DFT results

MgTiTe (space group P3m1) | r2SCAN+rVV10 | ρ$_{calc}$ 3.93 g/cm3 | formation energy ΔE$_{cp}$ relative to the most competing phases 34 meV/atom | cohesive energy per atom 3.73 eV atom⁻¹ | DOS at E$_F$ 0.24 per eV per atom
Fe$_4$Rh (space group I4/m) | r2SCAN | bulk modulus B 192 GPa
Mg$_2$InC (space group P4/mmm) | r2SCAN | magnetization M 0.0 μ_B/atom
cyclododecasulfur (S), (101) surface plane | r2SCAN+D4 | surface energy σ 0.1 J m⁻²
NiSbO(PO4) (space group P21/c) | r2SCAN+U+rVV10 | mean atomic volume 12 Å³/atom
ScFeAl (space group Imma) | r2SCAN | calculated bandgap 0.0 eV
Os$_3$CuAl$_6$ (space group P4/mmm) | r2SCAN | enthalpy of formation -0.5 eV atom⁻¹
CaMgO2 (space group Pmmn) | HSE06 | calculated direct band gap 5.95 eV
Co$_4$Rh (space group I4/m) | r2SCAN | mean atomic volume 12 Å³/atom
La$_3$Mg$_4$Sb$_5$O$_{21}$ (space group C2) | r2SCAN | enthalpy of formation -2.5 eV atom⁻¹
GeMo$_2$N$_4$ (space group I$\bar{4}$m2) | r2SCAN | magnetization M 0.0 μ_B/atom
In2AlO4 (space group P21/m) | r2SCAN | ρ$_{calc}$ 5.94 g/cm3 | formation energy ΔE$_{cp}$ relative to the most competing phases 50 meV/atom | cohesive energy per atom 5.06 eV atom⁻¹
HfWRu (space group I4mm) | r2SCAN | ρ$_{calc}$ 15.40 g/cm3 | cohesive energy per atom 7.01 eV atom⁻¹ | DOS at E$_F$ 0.816 per eV per atom
ErH2(BH4) (space group P-1) | HSE06+D3 (remark: 4f levels left out) | calculated bandgap 1.8 eV
RuSiO4 (space group C2) | r2SCAN (remark: the magnetic order is undecided) | maximum local magnetic moment 0.98 μB | magnetisation μ$_{0M}$ 0.03 T | Fermi-level spin polarization magnitude 8 %
BiRu$_2$O$_5$ (space group P2/m) | r2SCAN+rVV10 | enthalpy of formation -1.1 eV atom⁻¹